When Cd₂STe in R3m, #160 (R3m order with 25% unlike pairs) is calculated with hybrid DFT (HSE06), the mean atomic volume is 30.2 Å³ per atom.

When LuGaB₂O₆ in R3̄, #148 (-3% biaxial strain in the (0001) plane) is calculated with hybrid DFT (HSE06), the computed smallest direct gap is 7.102 eV.

We ran DFT (r2SCAN) on CoCuAl₄ in C2/m, #12 and found that its density of states N(E) averaged over approximately EF ± 0.2 eV is 0.299 states/eV per atom.

When La₄VP₂Se in P2/m, #10 is calculated with DFT (r2SCAN) (remark: not the ground state), the density of states N(E) averaged over approximately EF ± 0.2 eV is 0.532 states/eV per atom, the spin polarisation in the vicinity of the Fermi level is 8.63 % and the maximum atom-resolved spin moment is 3.401 Bohr magnetons.

When Nb3B2 in P4/mbm (+1% uniaxial strain along [110]) is calculated with PBEsol+DMFT, the max. long-lived d moment (PM state) is 0.051 Bohr magnetons, the largest instantaneous d-shell magnetic moment is 1.692 Bohr magnetons and the quasi-particle mass in units of the bare band mass is 1.069.

We ran DFT (r2SCAN) on Rb₂BaZn₂S₄ in P1, #1 and found that its relative energy vs. C2/m ordering is 30.14 meV/atom.

When Li2BeSiTe4 in P1 is calculated with DFT (r2SCAN), the directionally averaged hole effective mass (harmonic mean) is 0.648 m_e.

We ran DFT (PBEsol) on Al₃Y₃AgCuZn in P6̄, #174 and found that its mean atomic volume is 19.6 Å³ per atom.